According to r2SCAN+rVV10, Mn$_{2}$CoIn [F$\bar{4}$3m] ((111) in-plane biaxial strain of -0.5%) (remark: not the ground state) has a density of states within about 0.2 eV of the Fermi energy of 0.688 states/eV per atom, an average Fermi velocity of 3.373 10⁵ m/s, a spin polarisation of the electronic states near the Fermi level of -41.40 %, a maximum spin magnetic moment on a single atom of 3.761 μB, an E(ε) − E(0) of 0.327 meV per atom and an average of the two in-plane principal stresses (tension taken as positive) of -1.146 GPa.